Calculated properties

Calculations on Mn on B's site in BN (F-43m) (charge +2, spin 1, about Td symmetry, nucleus: B with 4 N at 1.55 to 1.56 Å, 5.13 Å from the atom with the most spin, mean of 12 alike) with r2SCAN on HSE06 geometries (remark: in a test radical the isotropic part was over 25% off the all-electron value) yield an a_iso(¹¹B) of 0.37 MHz and a ¹¹B anisotropic hyperfine constant b (A∥ = a + 2b) of 0.14 MHz. With r2SCAN on HSE06 geometries, we obtain for the B_Al–Ga_Al pair in wurtzite AlN (P63mc) (charge +1, spin 1/2, about C1 symmetry, nucleus: B with 3 N at 1.52 to 1.53 Å, part of the defect, 2.7 Å from the atom with the most spin) (remark: in a test radical the isotropic part was over 25% off the all-electron value) an a_iso(¹¹B) of -0.88 MHz and a ¹¹B anisotropic hyperfine constant b (A∥ = a + 2b) of 0.63 MHz.